Calculated properties

compound; case; method; remark; result
amorphous Ta2O5 bearing 4.7 OH groups per square nanometer; "C atom (in C9H21O3Ti; bonded to H, O and 2 C; one of 3 alike) of the adsorbed product of the step O-H* + Ti(OiPr)4 → O-Ti(OiPr)3* + iPrOH, 0.79 nm⁻² coverage"; HSE06 ΔSCF on r2SCAN+rVV10 geometries; "its lab check passed, but had no case like this; one small patch, and a learned potential made the glass; the surface is metastable, as it has a lower form; the product may have lower forms"; binding energy E_b of the carbon 1s level with respect to the vacuum level of the surface without adsorbates (calibrated to one measured line) 291.06 eV
the reaction Sc(N(CH3)2)3* → Sc(N(CH3)2)2* + N(CH3)2* on Al/Sc-terminated Al3Sc(111) precovered with 3.4 CH3CH(CH2)CH3 per nm²; 2.03 nm² cell; harmonic transition-state theory on RPBE//rev-vdW-DF2; "the saddle has no imaginary mode on a rigid slab; may be too fast, as any rise to the separated fragments isn't counted; the reactant is unbound in this method, so this means little"; "log10 k_fwd (s⁻¹) at 200 °C -35.2; log10 k_fwd (s⁻¹) at 300 °C -27.5; log10 k_fwd (s⁻¹) at 400 °C -22.1"